V_S–H pair near the amorphous HfO<sub>2</sub>/1L WS<sub>2</sub> heterointerface, 1L-WS<sub>2</sub> side of interface 1, defect-interface separation 1.5 Å | r2SCAN+rVV10 (remark: one site in one model; the passivant doesn't stay bonded at the defect; its depth differs with its charge; the same calculation in HSE06 missed its lab check) | CTL (+1/0) referenced to the VBM of single-layer WS<sub>2</sub> 1.19 eV | CTL (0/-1) referenced to the VBM of single-layer WS<sub>2</sub> 1.63 eV